First-principles data

## C15H11NO3S in P-1
r2SCAN+rVV10 results
mean Bader basin volume (C): 10.3 Å³
mean Bader basin volume (H): 6.5 Å³
mean Bader basin volume (O): 17.4 Å³
mean Bader basin volume (N): 11.8 Å³
mean Bader basin volume (S): 24.9 Å³

## NiMnY2Ge4 in Amm2
r2SCAN results
mean Bader basin volume (Y): 16.2 Å³
mean Bader basin volume (Mn): 14.4 Å³
mean Bader basin volume (Ni): 14.5 Å³
mean Bader basin volume (Ge): 21.8 Å³

## Pb9Cl2O8F16 in R-3
r2SCAN+rVV10 results
mean Bader basin volume (Pb): 21.0 Å³
mean Bader basin volume (Cl): 5.2 Å³
mean Bader basin volume (O): 15.9 Å³
mean Bader basin volume (F): 13.6 Å³

## Sc2Ge in Pnma
r2SCAN results
mean Bader basin volume (Sc): 14.2 Å³
mean Bader basin volume (Ge): 32.1 Å³